According to GGA-PBEsol, Hf2V3N5 [R-3m] has a calculated bandgap energy of 0.0 eV.

At the LAK level, Au2GeO2 [C2/c] shows a calculated direct band gap of 1.349 eV.